First-principles data

- hydrogen interstitial defect in amorphous In-Sn-Zn oxide of metal composition In:Sn:Zn = 3:1:2, mean over 3 sites with 2 In around the hydroxyl's O, Fermi level at the conduction band minimum, against ½H2: HSE06 (remark: a learned potential made the glass; not checked against measurements) E_f (q = +1) -1.21 eV
- NH2NH adsorbed on CH2CHCH2-precovered Ru(0001) with 2.9 CH2CHCH2 per nm², 1.02 nm² cell: rev-vdW-DF2 (remark: this method missed its lab check on clean surfaces) formation energy ΔE_f with respect to gaseous NH3 and H2 0.49 eV, E_ads − E_ads(clean surface), positive if weaker 0.45 eV